Computed values

LaYO₃ (No. 156), at 3 gigapascals | DFT (PBEsol) | effective mass of electrons: 0.97 m_e
KBiS2 (R-3m), on the lattice of TlBiS2 | DFT (PBEsol) | mean nearest-neighbour distance: 2.902 Å | average nearest-neighbor distance at the 6-coordinate K site: 3.130 Å